Simulation summary

When PdCo$_{6}$ in C2/m, No. 12 is calculated with MEAM (force field), the lowest optical phonon at the zone centre (negative if imaginary) is 114.4 cm⁻¹.
When YScN2 in C2/m is calculated with PBEsol, the lowest optical phonon at the zone centre (negative if imaginary) is 101.0 cm⁻¹.
When GaAgBr$_{4}$ in C2/m, No. 12 is calculated with PBE+D3(BJ), the lowest optical phonon at the zone centre (negative if imaginary) is 41.51 cm⁻¹.
We ran PET-OMat-S (machine-learned potential) on NbTi$_{2}$N$_{3}$ in I4/mmm, No. 139 and found that its lowest optical phonon at the zone centre (negative if imaginary) is -119.8 cm⁻¹.
We ran PET-MAD-S 1.6 (machine-learned potential) on Al$_{2}$Ru$_{3}$Nb in P$\bar{3}$m1, No. 164 and found that its lowest optical phonon at the zone centre (negative if imaginary) is 181.7 cm⁻¹.
We ran SevenNet-0+D3(BJ) (machine-learned potential) on HfSnS2Se2 in P2/m and found that its lowest optical phonon at the zone centre (negative if imaginary) is 55.92 cm⁻¹.
We ran PBEsol on In2GaAsSb2 in P3m1 and found that its lowest optical phonon at the zone centre (negative if imaginary) is 32.09 cm⁻¹.
We ran SevenNet-0 (machine-learned potential) on Zn$_{4}$HgS$_{5}$ in R3m, No. 160 and found that its lowest optical phonon at the zone centre (negative if imaginary) is 31.39 cm⁻¹.
When Li2TaNbO6 in R-3 is calculated with PBE, the lowest optical phonon at the zone centre (negative if imaginary) is -113.8 cm⁻¹, the mean electronic relative permittivity is 5.875, the long-wavelength refractive index (mean over directions) is 2.424 and the birefringence (extraordinary less ordinary index) is 0.113.
When IrTiO$_{4}$ in Cmmm, No. 65 is calculated with MACE-MPA-0 (machine-learned potential), the lowest optical phonon at the zone centre (negative if imaginary) is -174.7 cm⁻¹.
We ran PET-OMAD-S (machine-learned potential) on Pd2GeSi in Pmc21 and found that its lowest optical phonon at the zone centre (negative if imaginary) is 92.05 cm⁻¹.
We ran PET-OMat-S (machine-learned potential) on NbWSi4 in Cmmm and found that its lowest optical phonon at the zone centre (negative if imaginary) is 163.4 cm⁻¹.
We ran PBEsol on IrWO$_{4}$ in Cmmm, No. 65 and found that its lowest optical phonon at the zone centre (negative if imaginary) is 114.3 cm⁻¹.
We ran PET-OMat-S (machine-learned potential) on HgCdSTe in R3m, No. 160 and found that its lowest optical phonon at the zone centre (negative if imaginary) is 14.99 cm⁻¹.
When AlInS$_{3}$ in R$\bar{3}$, No. 148 is calculated with PBE, the lowest optical phonon at the zone centre (negative if imaginary) is 70.11 cm⁻¹.
When TlLiGe in P6$_{3}$mc, No. 186 is calculated with MACE-MPA-0 (machine-learned potential), the lowest optical phonon at the zone centre (negative if imaginary) is 26.43 cm⁻¹.